## MgPd7Te2 [I4/mmm], neutral vacant Pd site (VPd) (8-fold site), 30-atom simulation cell
PBEsol results
density of states within about 0.4 eV of the Fermi energy: 0.474 states/eV per atom

## Ni5GaBi [P4/mmm]
r²SCAN+rVV10 results
density of states within about 0.4 eV of the Fermi energy: 0.660 states/eV per atom

## TiNbGaC [P-6m2], Si-for-C substitution (SiC), with 25% silicon
HSE06 results
density of states within about 0.4 eV of the Fermi energy: 0.312 states/eV per atom

## PtPdCu6 [P4/mmm], neutral vacant Cu site (VCu) (next to 8 Cu, 2 Pd and 2 Pt), 32-atom simulation cell
r²SCAN+SOC results
density of states within about 0.4 eV of the Fermi energy: 0.415 states/eV per atom

## Ag3Zn4Al4 [P-1], neutral Zn-on-Al antisite (next to 4 Ag, 3 Al and 5 Zn), 33-atom cell
r²SCAN+rVV10 results
density of states within about 0.4 eV of the Fermi energy: 0.290 states/eV per atom

## IrInO4 [P21/c]
r²SCAN results
density of states within about 0.4 eV of the Fermi energy: 0.498 states/eV per atom

## Fe4CoNi15 [P4/mmm]
LDA results
density of states within about 0.4 eV of the Fermi energy: 1.122 states/eV per atom
spin polarization ratio near the Fermi energy: -60.93 %
largest on-site spin moment: 2.764 Bohr magnetons

## La2Pd5Pt3Al6 [Pm]
PBEsol results
density of states within about 0.4 eV of the Fermi energy: 0.476 states/eV per atom
mixing energy relative to LaPt4Al3 and LaPd4Al3 in the R-3m structure: 30.50 meV per atom

## Hf8Ga2C3N3 [P-3m1], neutral vacant Hf site (VHf) (next to 3 N), 48-atom simulation cell
r²SCAN+SOC results
density of states within about 0.4 eV of the Fermi energy: 0.242 states/eV per atom

## AgCuAl4 [P3m1], neutral Ag-on-Al antisite (site 4 of 4), 24-atom cell
HSE06 results
density of states within about 0.4 eV of the Fermi energy: 0.277 states/eV per atom

## ZrCu2Ga [Fm-3m], Si-for-Ga substitution (SiGa), on 1 of 8 sublattice sites
BEEF-vdW results
density of states within about 0.4 eV of the Fermi energy: 0.326 states/eV per atom

## WCrMn4 [F-43m]
LDA results
density of states within about 0.4 eV of the Fermi energy: 1.369 states/eV per atom